Computed values

PW6B95-D3(BJ)//ωB97X-D3(BJ) run on product complex of the gas-phase ligand exchange Ru(acac)2(CO)2 + SiH2Cl2 → Ru(acac)Cl(CO)2 + SiH2ClOC(CH3)(CHC(CH3)(O)), singlet; acac: acetylacetonate (remark: not checked against measurements) finished: relative enthalpy at 298 K (vs. separated reactants) = -41.2 kJ mol⁻¹
ωB97M-V//ωB97X-D3(BJ) run on reactant complex of the gas-phase oxidative addition Ru(dmbd)(CO)2 + SiH2Cl2 → RuH(SiHCl2)(dmbd)(CO)2, singlet; dmbd: 2,3-dimethylbutadiene (remark: not checked against measurements) finished: relative enthalpy at 298 K (vs. separated reactants) = -58.6 kJ mol⁻¹
PBE0-D3(BJ)//ωB97X-D3(BJ) run on the product complex of the gas-phase silylation WH2Cp2 + SiH4 → WH2(SiH3)Cp + CpH, singlet (remark: not checked against measurements; strong spin-orbit coupling is left out) finished: relative enthalpy at 298 K (vs. separated reactants) = -21.1 kJ mol⁻¹
PBE0-D3(BJ)//ωB97X-D3(BJ) run on association complex formed by VOCl3 and Al(CH3)3 in the gas phase before they exchange ligands to yield VO(CH3)Cl2 and Al(CH3)2Cl, singlet (remark: not checked against measurements) finished: relative enthalpy at 298 K (vs. separated reactants) = -39.8 kJ mol⁻¹